Simulation summary

1. freestanding (010)-oriented monoclinic HfO2 (P21/c) thin film with a thickness of 6 cation layers, ε∥ = +1.5% (biaxial), no surface passivation: PBEsol on r2SCAN+rVV10 geometries (remark: not checked against measurements) surface energy (mean of both faces, relative to the equally strained crystal) 1.55 J m-2, formation energy from unstrained monoclinic (P21/c) bulk 448.6 meV per cation, bulk energy change from the unstrained monoclinic (P21/c) phase to the parent crystal at the slab's strain 10.9 meV per cation, absolute difference in E_vac between the top and bottom surfaces 0.00 eV
2. slab model of the antipolar orthorhombic Pbca Hf0.5Zr0.5O2 (100) surface (free-standing, 3 cation layers), indices in the a, b, c = 10.0, 5.2, 5.1 Å setting, Hf/Zr alternating plane by plane, adsorbate-free: PBEsol on r2SCAN+rVV10 geometries (remark: not checked against measurements; it may have no barrier to the lower form; only metastable) surface energy (mean of both faces) 2.11 J m-2, total energy relative to the bulk m-phase (P21/c) 1205.2 meV per cation, absolute difference in E_vac between the top and bottom surfaces 0.20 eV
3. free-standing (001) slab of tetragonal (P42/nmc) ZrO2 with 6 cation layers, Miller indices refer to a 3.6 × 3.6 × 5.2 Å cell, 2×1 supercell, clean surfaces: HSE06 on r2SCAN+rVV10 geometries (remark: not checked against measurements) surface energy (mean of both faces) 1.27 J m-2, total energy relative to the bulk m-phase (P21/c) 437.5 meV per cation, bulk energy difference ΔE, parent phase minus monoclinic (P21/c) phase 95.3 meV per cation, absolute difference in E_vac between the top and bottom surfaces 0.00 eV